Calculated properties

Hf3NbAl2C2 (P3m1) was studied in r2SCAN, where its enthalpy of formation equals -0.72 eV/atom.
FrTl(SO4)2 (R-3) was studied in r2SCAN, where its enthalpy of formation equals -1.51 eV/atom.
Within r2SCAN+rVV10, Cs3SnSb3 (Cm) is found to have an enthalpy of formation of -0.52 eV/atom.
Within r2SCAN, TiNbN (P3m1) is found to have an enthalpy of formation of -1.24 eV/atom.
C13H15NO3 (P-1) was studied in r2SCAN+rVV10, where its enthalpy of formation equals -0.23 eV/atom.
Within r2SCAN, MnRhPt14 (Amm2) is found to have an enthalpy of formation of -0.10 eV/atom.
CaMg9Au3 (C2/m) was studied in r2SCAN, where its enthalpy of formation equals -0.35 eV/atom.
Ba5Mg4Au4 (I4/m) was studied in r2SCAN, where its enthalpy of formation equals -0.52 eV/atom.
Ba5Mo2N7 (P-1) was studied in r2SCAN, where its enthalpy of formation equals -1.06 eV/atom.
Within r2SCAN+rVV10, Hg2USe2 (C2/m) is found to have an enthalpy of formation of -0.81 eV/atom.
Within r2SCAN, SrY4S5 (C2/m) is found to have an enthalpy of formation of -2.28 eV/atom.
Within r2SCAN, Sc2Ni2Zn3 (C2/m) is found to have an enthalpy of formation of -0.39 eV/atom.
Within r2SCAN, Pt2ZnSi2 (C2/m) is found to have an enthalpy of formation of -0.54 eV/atom.
Within r2SCAN, PdPt5Cu6 (P2/m) is found to have an enthalpy of formation of -0.15 eV/atom.
Within r2SCAN+U, RbMn2Ti2O7 (Imm2) is found to have an enthalpy of formation of -2.63 eV/atom.
Within r2SCAN, La6Zn23 (Fm-3m) is found to have an enthalpy of formation of -0.32 eV/atom.
Within r2SCAN, Hf2NbCo (P4/mmm) is found to have an enthalpy of formation of -0.13 eV/atom.
Y2MgIr3Ga4 (P-4m2) was studied in r2SCAN, where its enthalpy of formation equals -0.71 eV/atom.
ScIrSn2 (Cmcm) was studied in r2SCAN, where its enthalpy of formation equals -0.56 eV/atom.
K3Ba2PuO6 (C2/m) was studied in r2SCAN+U, where its enthalpy of formation equals -2.55 eV/atom.
H2Te (P21/m) was studied in r2SCAN+rVV10, where its enthalpy of formation equals 0.06 eV/atom.
Cs2FeI4 (P21/m) was studied in r2SCAN+U+rVV10, where its enthalpy of formation equals -1.24 eV/atom.
Within r2SCAN+rVV10, K2TlVSe4 (I-42m) is found to have an enthalpy of formation of -1.03 eV/atom.
Ba4Pt2Bi5 (P2/m) was studied in r2SCAN+rVV10, where its enthalpy of formation equals -0.87 eV/atom.